First-principles data

tetragonal LaO4Ta (I41/a) was studied in r2SCAN meta-GGA, where its inverse volume compressibility equals 117 GPa.